{"formula": "PtCuAl4", "sg": "P4/mmm, tetragonal", "xc": "SevenNet-l3i5 (machine-learned potential)", "remark": "without LO-TO splitting", "maximum zone-center phonon frequency (no LO-TO splitting) [cm-1]": 343}